Calculations on a bilayer of α-In2Se3 (fourfold side up) on α-In2Se3 (fourfold side down) in AbBcA BaCcB stacking (at -4% biaxial strain, sites lettered from the bottom, anions in capitals) with rev-vdW-DF2 with spin-orbit coupling (remark: not checked against measurements; a layer's own planes slip at some shifts, so it may keep its form only by symmetry) yield a valence band maximum relative to the vacuum above (at Γ) of -4.812 eV, a share of the valence band maximum on layer 1 from the bottom of 57 %, a share of the valence band maximum on layer 2 from the bottom of 43 %, a conduction band minimum relative to the vacuum above (at Γ) of -4.430 eV, a share of the conduction band minimum on layer 1 from the bottom of 48 % and a share of the conduction band minimum on layer 2 from the bottom of 52 %.

With RPA+rSE@PBEsol//r²SCAN+rVV10, we obtain for HfCl<sub>4</sub> on Si(111) terminated by one F atom per surface Si atom (coverage 0.87 per nm², intact) (remark: not checked against measurements; an idealized termination; at best metastable, as a reacted form is lower in r2SCAN+rVV10) an adsorption energy (negative if bound) of -0.35 eV.

With ωB97M-V//ωB97X-D3(BJ), we obtain for the gas-phase dissociative ionization e⁻ + ZrCpCl → ZrCp⁺ + Cl + 2 e⁻ (remark: not checked against measurements) a thermochemical threshold energy at 0 K of 10.98 eV.

With r2SCAN meta-GGA, we obtain for B on Ga's site in ZnInGaO4 in R3m a unpaired electrons (charge +2) of 0.0, a unpaired electrons (charge +1) of 1 and a unpaired electrons (charge 0) of 0.0.

With r²SCAN ΔSCF, we obtain for an In atom (with a share of the trapped electrons; neighbours O at 2.18, 2.21, 2.24 and 2.30 Å; nearest metal Zn at 2.70 Å; 3.6 Å from the defect) at interstitial H (charge -1; as a hydroxyl; nearest metals Zn at 2.3 Å, Zn at 2.4 Å, Zn at 2.5 Å, Zn at 2.7 Å and Zn at 2.9 Å) in a-InZnO (In:Zn = 1:3) (remark: not checked against measurements; a learned potential made the glass; it may ionize in a larger cell; metals trap two of the electrons, and in HSE06 such forms are almost never as stable as charge +1; includes a lasting rearrangement of the glass; without the cell's charged background, about 0.2 eV higher per unit of positive charge) a core-level In 3d binding-energy shift (relative to its element's mean in the defect-free film) of -0.59 eV.

With optB88-vdW//rev-vdW-DF2, we obtain for Ru(CH<sub>3</sub>)(CO)<sub>2</sub>(a) → Ru(CH<sub>3</sub>)(CO)(a) + CO(a) on the ruthenium (0001) surface (remark: this method puts whole depositions too far uphill) a reaction energy (each species adsorbed separately) of -0.32 eV.

With ωB97M-V//ωB97X-D3(BJ), we obtain for gaseous FeCp(CO)2 (name: dicarbonyl(cyclopentadienyl)iron) (remark: not checked against measurements) a vertical ionization energy of 7.36 eV.

Calculations on the close-packed step with a square microfacet (A-step) on the N termination of the (111) surface of titanium nitride in Fm-3m (unreconstructed, one layer high, from the vicinal (113) surface with terraces 4.3 Å wide, second lowest-energy edge termination in PBEsol at midway chemical potentials, whose least coordinated atom is Ti with 3 neighbours, with 1.3 fewer N atoms per period than the crystal and its terraces would have) with LDA on rescaled PBEsol geometries (remark: the same calculation in r2SCAN+rVV10 missed its lab check; the unreconstructed terrace may be unstable against steps) yield a step formation energy per period (chemical potentials midway between the pure elements' limits) of -370 meV, a step formation energy per length (chemical potentials midway between the pure elements' limits) of -125.1 meV/Å, a step formation energy per period (Ti-rich, at pure Ti's chemical potential) of -3274 meV and a step formation energy per period (N-rich, at pure N's chemical potential) of 2534 meV.

With ωB97M(2)//PBE0-D3(BJ), we obtain for the gas-phase reaction ZrCl3(StBu) → ZrCl3(SH) + Me2C=CH2 (remark: not checked against measurements) a reaction enthalpy at 298 K of 83.4 kJ/mol.

With DLPNO-CCSD(T)/CBS//B3LYP-D4 plus ωB97M-V/SMD solvation, we obtain for the Si-Ge bond-breaking step in wet etching of SiGe (modeled by the SiH<sub>3</sub>-GeH<sub>3</sub> cluster) by liquid water (3 further explicit waters, in pure water, direct path with no adduct) (remark: this method missed its lab check; ωB97M-V's barriers for Ge and SiGe are far above those from measured etch rates) a Gibbs energy barrier at 25 °C (largest rise from the reactants or any minimum reached first) of 121.2 kJ/mol and a log10 of the Eyring rate per bond in s⁻¹ (25 °C, in pure water) of -8.4.

Calculations on gaseous ZrF4 (10 Pa in 100 Pa of N2) with ωB97M-V//PBE0-D3(BJ) (remark: not checked against measurements) yield a log10 of the equilibrium fraction of formula units that are monomers (100 °C) of -1.2, a log10 of the equilibrium fraction of formula units that are monomers (200 °C) of 0.0, a log10 of the equilibrium fraction of formula units that are monomers (300 °C) of 0.0 and a log10 of the equilibrium fraction of formula units that are monomers (400 °C) of 0.0.

With transition-state theory on rev-vdW-DF2//r²SCAN+rVV10, we obtain for tricarbonyl(trimethylenemethane)ruthenium adsorbed on a full inhibitor layer of 2,2,6,6-tetramethyl-3,5-heptanedione (enol) (bound by Hthd + NH2* → C11H19O2* + NH3; 1.7 per nm²), less one molecule per cell, on amorphous Si3N4 with 4.3 NH2 and 4.3 NH per nm² (1.16 nm² cell, gas at 10 Pa) (remark: not checked against measurements; one patch of a glass that a learned potential made; the reference layer relaxed to a lower form; the slab has a lower form; with estimated vibrations) a log10 of the equilibrium fractional coverage by the intact molecule, ignoring reactions (250 °C) of -8.5.

Calculations on an O atom (bonded to 2 Si at 1.63 Å with an angle of 130°; 0.1 Å into the amorphous Hf0.5Zr0.5O2 from the interface) in a stack of amorphous Hf<sub>0.5</sub>Zr<sub>0.5</sub>O<sub>2</sub> film on amorphous SiO<sub>2</sub> with PBEsol ΔSCF on HSE06 geometries (remark: atoms' shifts narrowly missed their lab check; one small model of the interface) yield a core-level O 1s binding-energy shift (relative to the mean line inside the amorphous Hf0.5Zr0.5O2) of 1.50 eV, an initial-state part of the O 1s shift (relative to the mean line inside the amorphous Hf0.5Zr0.5O2) of 0.13 eV and a final-state (screening) part of the O 1s shift (relative to the mean line inside the amorphous Hf0.5Zr0.5O2) of 1.37 eV.

With r²SCAN+rVV10, we obtain for tetragonal P42/nmc Hf<sub>0.5</sub>Zr<sub>0.5</sub>O<sub>2</sub> (clamped to the polar phase's (111) plane at -1% biaxial strain, in its own lowest orientation, one quasi-random Hf16Zr16O64 cell) an effective coordination number of Hf of 6.6, a mean bond length of Hf of 2.138 Å, an effective coordination number of Zr of 6.7, a mean bond length of Zr of 2.151 Å, an effective coordination number of O of 3.3 and a mean bond length of O of 2.144 Å.

With RPBE//r²SCAN+rVV10, we obtain for the reaction 1/2 H2(g) → H(surface) on initially bare Ni(110), after adsorbing 23.6 H per nm² (0.68 nm² cell) (remark: r2SCAN+rVV10 missed its lab check; its electronic state is in doubt) a mean reaction energy (from zero up to this coverage) of -0.19 eV and a mean reaction energy (from 17.7 per nm² up to this coverage) of -0.03 eV.

With B3LYP-D4/C-PCM, we obtain for the intermediate in the aqueous cleavage of the Si-O bond of Si(OSiH3)2(CH3)-OSiH3 (a cluster model of a low-k organosilicate) by water (helped by ethylenediamine) (3 further explicit waters, etchant at 1 mol/L, associative path; at this point: adduct) a Si-O distance (bond to the leaving group) of 1.824 Å.